{"compound": "amorphous InGaZnO4", "system": "H atom (of a hydroxyl; nearest O at 0.995 and 1.73 Å; its O has Ga at 1.87 Å (which has 5 O), In at 2.09 Å (6 O)) at an O vacancy holding two H (charge +2; as one H on metal and a hydroxyl; the missing O was bonded to 2 In, 1 Ga and 1 Zn; nearest metals In at 2.0 Å, Zn at 2.1 Å, Ga at 2.3 Å, In at 2.8 Å and Zn at 3.2 Å)", "method": "HSE06 on r2SCAN geometries", "remark": "such values missed their lab check, which had only other elements; a learned potential made the glass", "NQCC C_Q for ²H [MHz]": 0.204, "EFG tensor asymmetry": 0.12}